[PBEsol+DMFT] Ru2Co3 [P3m1]: largest lasting moment of a d shell in the paramagnet = 0.899 μB, largest instantaneous moment of a d shell = 1.675 μB